DFT (LDA) gives SrZnP (C2/m) (remark: without LO-TO splitting) a highest zone-center phonon frequency of 284 cm-1.
DFT-r2SCAN gives HfCuP (P6̄m2) a bulk modulus of 175 GPa.
GFN1-xTB (tight binding) predicts that ordered Ge₀.₁₂₅Si₀.₈₇₅ (Cmm2) has a volume of 23 Å³/atom.
DFT-HSE06 gives Ta₃Nb₄ (I4/mmm) (+1.5% biaxial strain in the (110) plane) a density of states within about 0.2 eV of the Fermi level of 1.169 states/eV per atom, an energy relative to the unstrained cell of 3.341 meV/atom and a mean in-plane stress, positive in tension of 2.145 GPa.